Formula; System; Theory; Remark; Result
reaction Mo(CH2CHCH2)Cp(CO)2* + O* → Mo(CH2CHCH)Cp(CO)2* + OH* on Mo(110) precovered with 9.1 O per nm²; periodic surface cell of 1.75 square nanometres; harmonic transition-state theory on r²SCAN+rVV10//rev-vdW-DF2; "the same calculation in rev-vdW-DF2 missed its lab check on clean surfaces' barriers; the layer rearranges into a higher form than its reference, and a lower one may exist; may be too fast, as any rise to the separated fragments isn't counted"; "log10 of the forward rate coefficient in s⁻¹ per surface site at 200 °C, for unit coverages of the reactants -4.4; log10 of the forward rate coefficient in s⁻¹ per surface site at 300 °C, for unit coverages of the reactants -1.4; log10 of the forward rate coefficient in s⁻¹ per surface site at 400 °C, for unit coverages of the reactants 0.7"
H loss from adsorbed HCHO to give HCO* and H* on Ru(0001) after preadsorption of 1.9 C5H5 per nm²; periodic surface cell of 1.59 square nanometres; harmonic transition-state theory on r²SCAN+rVV10//rev-vdW-DF2; "the same calculation in rev-vdW-DF2 missed its lab check on clean surfaces' barriers; may be too fast, as any rise to the separated fragments isn't counted; a reactant or product has no intact minimum"; "log10(kf/s⁻¹) at 200 °C 11.0; log10(kf/s⁻¹) at 300 °C 11.4; log10(kf/s⁻¹) at 400 °C 11.6"
the reaction HCHO* → HCO* + H* on Ir(111) precovered with 7.8 Cl per nm²; 1.03 nm² cell; harmonic transition-state theory on r²SCAN+rVV10//rev-vdW-DF2; "the same calculation in rev-vdW-DF2 missed its lab check on clean surfaces' barriers; the layer rearranges into a higher form than its reference, and a lower one may exist; an adsorbed state may be short-lived; the search may have missed a lower arrangement of the layer"; "log10(kf/s⁻¹) at 200 °C 9.8; log10(kf/s⁻¹) at 300 °C 10.3; log10(kf/s⁻¹) at 400 °C 10.7"
*AlH(CH3)2Cl + *RuCl3 → *Ru(CH3)Cl3 + *AlH(CH3)Cl on the mixed Al/Ru-terminated RuAl(110) surface; -; harmonic transition-state theory on r²SCAN+rVV10//rev-vdW-DF2; "the same calculation in rev-vdW-DF2 missed its lab check on barriers; only an estimate, as no saddle converged; the slab's lower magnetic state isn't used"; "log10 of the forward rate coefficient in s⁻¹ per surface site at 200 °C, for unit coverages of the reactants 10.6; log10 of the forward rate coefficient in s⁻¹ per surface site at 300 °C, for unit coverages of the reactants 11.0; log10 of the forward rate coefficient in s⁻¹ per surface site at 400 °C, for unit coverages of the reactants 11.3; 300 °C reverse rate constant per site at unit coverages, log10(k/s⁻¹) 0.9"
the reaction Rh(CH2CHCH2)(CO)2* → Rh(CH2CHCH2)(CO)* + CO* on Rh(111) precovered with 7.9 CO per nm²; 1.01 nm² cell; harmonic transition-state theory on r²SCAN+rVV10//rev-vdW-DF2; "the same calculation in rev-vdW-DF2 missed its lab check on clean surfaces' barriers; the slab's lower magnetic state isn't used; may be too fast, as any rise to the separated fragments isn't counted"; "log10(kf/s⁻¹) at 200 °C 9.3; log10(kf/s⁻¹) at 300 °C 9.9; log10(kf/s⁻¹) at 400 °C 10.4; log10(reaction probability per collision from the gas) at 300 °C, site blocking by the layer ignored 0.0"
reaction Cu(P(CH3)3)(acac)* → Cu(acac)* + P(CH3)3* on Al-terminated θ-CuAl2(001) precovered with 1.6 acac per nm²; 1.83 nm² cell, acac: acetylacetonate; harmonic transition-state theory on optB88-vdW//rev-vdW-DF2; "the same calculation in rev-vdW-DF2 missed its lab check on clean surfaces' barriers; the surface itself rearranges; an adsorbed state may be short-lived; it may split as it lands; the saddle has no imaginary mode on a rigid slab; may be too fast, as any rise to the separated fragments isn't counted"; "log10(kf/s⁻¹) at 200 °C 5.4; log10(kf/s⁻¹) at 300 °C 6.6; log10(kf/s⁻¹) at 400 °C 7.5"